Relaxed structures from a DFT study of a free-standing (210) film of 8 cation layers cut from antipolar orthorhombic (Pbca) Hf0.5Zr0.5O2; indexed on a 10.0 × 5.2 × 5.1 Å cell, Hf and Zr in alternate planes, with 6 H2O taken up on each face per 73 Å² cell

They can include metastable forms, forms that only their symmetry keeps from distorting, and reference structures, such as a clean host or a free molecule. Many lattices were held, and may come from another functional. Learned potentials proposed many of the starting structures, and made any amorphous part.

A film (24 H, 16 Hf, 76 O and 16 Zr atoms), relaxed in r2SCAN+rVV10:
132
Lattice="5.0634 0 0 0 14.4991 0 0 0 31.5" pbc="T T F"
H 2.286 6.123 7.009
H 0.244 13.373 7.008
H 2.138 1.95 7.14
H 0.38 9.199 7.145
H 0.358 7.026 7.575
H 2.171 14.275 7.575
O 1.647 1.341 7.695
O 0.165 6.042 7.665
H 4.208 5.96 7.721
O 0.877 8.591 7.696
H 3.386 13.21 7.721
O 2.366 13.292 7.665
O 2.723 5.978 7.853
O 4.871 13.228 7.853
H 4.337 3.609 8.487
H 3.256 10.859 8.487
H 4.406 0.341 8.563
H 3.186 7.589 8.564
O 5.059 3.688 9.124
O 2.534 10.937 9.124
O 4.398 1.003 9.282
O 3.194 8.252 9.282
O 2.472 3.553 9.439
Zr 1.384 5.39 9.41
O 0.057 10.803 9.44
Zr 1.145 12.64 9.41
Hf 1.292 1.884 9.644
Hf 1.237 9.134 9.645
O 0.648 7.211 10.135
O 1.881 14.461 10.134
O 3.192 5.742 10.491
O 4.401 12.992 10.49
Zr 3.798 3.781 11.057
Zr 3.795 11.03 11.057
Hf 3.761 0.278 11.202
Hf 3.832 7.527 11.202
O 0.002 2.005 11.399
O 2.546 2.039 11.417
O 0.648 4.763 11.368
O 2.528 9.254 11.399
O 5.047 9.289 11.417
O 1.882 12.013 11.368
O 2.508 7.129 12.831
O 0.022 14.379 12.831
O 3.146 4.369 12.892
O 5.039 7.025 12.921
O 4.447 11.619 12.892
O 2.555 14.274 12.921
Zr 1.283 1.62 13.102
Zr 1.247 8.869 13.102
Hf 1.27 5.362 13.218
Hf 1.26 12.611 13.218
O 0.615 3.433 13.776
O 1.915 10.683 13.776
O 3.195 1.928 14.13
O 4.399 9.177 14.13
Zr 3.77 7.232 14.675
Zr 3.823 14.482 14.674
Hf 3.812 3.745 14.812
Hf 3.781 10.995 14.812
O 0.669 0.975 15.031
O 2.526 5.455 15.048
O 5.062 5.541 14.975
O 1.861 8.225 15.031
O 0.004 12.705 15.048
O 2.532 12.79 14.975
O 3.165 0.582 16.517
O 2.518 3.341 16.468
O 5.046 3.256 16.539
O 4.429 7.831 16.517
O 2.548 10.506 16.539
O 0.012 10.59 16.468
Zr 1.247 5.083 16.718
Zr 1.283 12.333 16.718
Hf 1.291 1.591 16.864
Hf 1.239 8.841 16.864
O 1.901 6.9 17.402
O 0.63 14.149 17.402
O 4.405 5.394 17.75
O 3.189 12.644 17.75
Zr 3.788 3.462 18.318
Zr 3.806 10.712 18.318
Hf 3.776 7.208 18.429
Hf 3.818 14.458 18.429
O 0.007 1.772 18.593
O 2.524 9.022 18.593
O 2.538 1.664 18.683
O 1.873 4.434 18.656
O 5.055 8.913 18.683
O 0.657 11.684 18.656
O 0.003 6.785 20.118
O 2.522 6.752 20.101
O 0.008 14.002 20.1
O 2.528 14.035 20.118
O 4.435 4.052 20.179
O 3.159 11.302 20.179
Zr 1.233 1.295 20.324
Zr 1.298 8.544 20.324
Hf 1.261 5.044 20.486
Hf 1.27 12.293 20.486
O 1.887 3.083 21.035
O 0.644 10.333 21.035
O 4.371 1.61 21.386
O 3.223 8.86 21.386
Zr 3.765 6.929 21.903
Zr 3.829 14.179 21.903
Hf 3.681 3.434 22.105
O 2.597 5.251 22.095
Hf 3.913 10.684 22.105
O 4.997 12.5 22.094
O 1.824 0.534 22.266
O 0.707 7.783 22.266
O 0.027 5.086 22.393
O 2.504 12.335 22.393
H 1.86 1.219 22.964
H 0.672 8.468 22.964
H 0.725 5.154 23.058
H 1.806 12.403 23.057
O 2.352 2.829 23.643
O 0.179 10.079 23.642
O 4.904 2.785 23.817
H 0.862 2.86 23.761
O 2.691 10.035 23.817
H 1.669 10.109 23.761
O 4.169 0.242 23.871
H 4.702 1.806 23.935
O 3.427 7.492 23.873
H 2.894 9.056 23.936
H 2.88 6.911 24.408
H 4.716 14.161 24.406
H 2.776 2.675 24.492
H 4.819 9.925 24.491
